a learned potential, quasi-harmonic to first order, on a structure that the potential relaxed and DFT didn't predicts that MoNiP2 [P63/mmc] has a MLIP-predicted CLTE at T = 300 K, averaged over the three axes of 6.9 ×10⁻⁶ K⁻¹, a linear thermal expansivity α averaged over 300–1000 K with a machine-learned force field of 7.7 ×10⁻⁶ K⁻¹, a Grüneisen γ (300 K, ML potential) of 1.50, a thermal pressure coefficient at 300 K from a machine-learning potential of 4.00 MPa/K, a MLIP-predicted coefficient of thermal expansion αa at 300 K of 5.1 ×10⁻⁶ K⁻¹ and a b-axis CTE at 300 K (ML potential) of 5.1 ×10⁻⁶ K⁻¹.
a learned potential, quasi-harmonic to first order, on a structure that the potential relaxed and DFT didn't gives orthorhombic CoVB3 [No. 63] a MLIP-predicted CLTE at T = 300 K, averaged over the three axes of 6.1 ×10⁻⁶ K⁻¹, a linear thermal expansivity α averaged over 300–1000 K with a machine-learned force field of 8.1 ×10⁻⁶ K⁻¹, a Grüneisen γ (300 K, ML potential) of 1.51, a thermal pressure coefficient at 300 K from a machine-learning potential of 5.12 MPa/K, a MLIP-predicted coefficient of thermal expansion αa at 300 K of 7.6 ×10⁻⁶ K⁻¹ and a b-axis CTE at 300 K (ML potential) of 6.1 ×10⁻⁶ K⁻¹.
PET-OMAD, quasi-harmonic to first order (on a structure that the potential relaxed and DFT didn't) gives half-Heusler FeTaSb a MLIP-predicted CLTE at T = 300 K, averaged over the three axes of 6.3 ×10⁻⁶ K⁻¹, a linear thermal expansivity α averaged over 300–1000 K with a machine-learned force field of 6.7 ×10⁻⁶ K⁻¹, a Grüneisen γ (300 K, ML potential) of 1.50, a MLIP-predicted coefficient of thermal expansion αa at 300 K of 6.3 ×10⁻⁶ K⁻¹, a b-axis CTE at 300 K (ML potential) of 6.3 ×10⁻⁶ K⁻¹ and a linear thermal expansion coefficient αc at 300 K calculated with a machine learning interatomic potential of 6.3 ×10⁻⁶ K⁻¹.
PET-OMAD, quasi-harmonic to first order (on a structure that the potential relaxed and DFT didn't) gives K2CdSnS4 [P2/m] a MLIP-predicted CLTE at T = 300 K, averaged over the three axes of 19.3 ×10⁻⁶ K⁻¹ and a Grüneisen γ (300 K, ML potential) of 1.54.
a learned potential, quasi-harmonic to first order, on a structure that the potential relaxed and DFT didn't predicts that gamma-LiFeO2 [I41/amd] has a MLIP-predicted CLTE at T = 300 K, averaged over the three axes of 14.6 ×10⁻⁶ K⁻¹, a Grüneisen γ (300 K, ML potential) of 1.57, a thermal pressure coefficient at 300 K from a machine-learning potential of 5.64 MPa/K, a MLIP-predicted coefficient of thermal expansion αa at 300 K of 6.4 ×10⁻⁶ K⁻¹, a b-axis CTE at 300 K (ML potential) of 6.4 ×10⁻⁶ K⁻¹ and a linear thermal expansion coefficient αc at 300 K calculated with a machine learning interatomic potential of 30.9 ×10⁻⁶ K⁻¹.
a learned potential, quasi-harmonic to first order, on a structure that the potential relaxed and DFT didn't gives cubic InPd4Tb3 [No. 229] a MLIP-predicted CLTE at T = 300 K, averaged over the three axes of 16.1 ×10⁻⁶ K⁻¹, a linear thermal expansivity α averaged over 300–1000 K with a machine-learned force field of 16.3 ×10⁻⁶ K⁻¹, a Grüneisen γ (300 K, ML potential) of 2.39, a thermal pressure coefficient at 300 K from a machine-learning potential of 4.86 MPa/K, a MLIP-predicted coefficient of thermal expansion αa at 300 K of 16.1 ×10⁻⁶ K⁻¹ and a b-axis CTE at 300 K (ML potential) of 16.1 ×10⁻⁶ K⁻¹.
a learned potential, quasi-harmonic to first order, on a structure that the potential relaxed and DFT didn't predicts that tetragonal Co4LuB4 [No. 86] has a MLIP-predicted CLTE at T = 300 K, averaged over the three axes of 7.1 ×10⁻⁶ K⁻¹, a linear thermal expansivity α averaged over 300–1000 K with a machine-learned force field of 8.6 ×10⁻⁶ K⁻¹, a Grüneisen γ (300 K, ML potential) of 1.46, a thermal pressure coefficient at 300 K from a machine-learning potential of 4.58 MPa/K, a MLIP-predicted coefficient of thermal expansion αa at 300 K of 7.3 ×10⁻⁶ K⁻¹ and a b-axis CTE at 300 K (ML potential) of 7.3 ×10⁻⁶ K⁻¹.
a learned potential, quasi-harmonic to first order, on a structure that the potential relaxed and DFT didn't predicts that cubic Pd6Li5P6 [No. 229] has a MLIP-predicted CLTE at T = 300 K, averaged over the three axes of 15.9 ×10⁻⁶ K⁻¹, a linear thermal expansivity α averaged over 300–1000 K with a machine-learned force field of 17.2 ×10⁻⁶ K⁻¹, a Grüneisen γ (300 K, ML potential) of 1.34, a thermal pressure coefficient at 300 K from a machine-learning potential of 3.34 MPa/K, a MLIP-predicted coefficient of thermal expansion αa at 300 K of 15.9 ×10⁻⁶ K⁻¹ and a b-axis CTE at 300 K (ML potential) of 15.9 ×10⁻⁶ K⁻¹.
PET-MAD, quasi-harmonic to first order (on a structure that the potential relaxed and DFT didn't) predicts that tetragonal IrLaP [No. 109] has a MLIP-predicted CLTE at T = 300 K, averaged over the three axes of 10.2 ×10⁻⁶ K⁻¹, a linear thermal expansivity α averaged over 300–1000 K with a machine-learned force field of 10.6 ×10⁻⁶ K⁻¹, a Grüneisen γ (300 K, ML potential) of 1.97, a MLIP-predicted coefficient of thermal expansion αa at 300 K of 9.2 ×10⁻⁶ K⁻¹, a b-axis CTE at 300 K (ML potential) of 9.2 ×10⁻⁶ K⁻¹ and a linear thermal expansion coefficient αc at 300 K calculated with a machine learning interatomic potential of 12.2 ×10⁻⁶ K⁻¹.
a learned potential, quasi-harmonic to first order, on a structure that the potential relaxed and DFT didn't predicts that hexagonal Tl2Mo3As3 [No. 187] has a MLIP-predicted CLTE at T = 300 K, averaged over the three axes of 17.7 ×10⁻⁶ K⁻¹, a Grüneisen γ (300 K, ML potential) of 1.21, a thermal pressure coefficient at 300 K from a machine-learning potential of 2.14 MPa/K, a MLIP-predicted coefficient of thermal expansion αa at 300 K of 22.3 ×10⁻⁶ K⁻¹, a b-axis CTE at 300 K (ML potential) of 22.3 ×10⁻⁶ K⁻¹ and a linear thermal expansion coefficient αc at 300 K calculated with a machine learning interatomic potential of 8.5 ×10⁻⁶ K⁻¹.